Computed values

wurtzite AlN (P63mc), K on Al's site, charge -1, spin 1/2, about Cs symmetry by PBEsol on HSE06 geometries => net spin on all the Al atoms 0.02 electrons, net spin on all the K atoms 0.05 electrons, net spin on all the N atoms 0.93 electrons
corundum (Al2O3), Ca_Al–Si_Al pair, spin-1/2 center with charge -1 and roughly C1 symmetry by DD-PBE0 on HSE06 geometries (remark: this charge is never the stable one) => net spin on all the Al atoms 0.03 electrons, net spin on all the Ca atoms 0.00 electrons, net spin on all the O atoms 0.45 electrons, net spin on all the Si atoms 0.52 electrons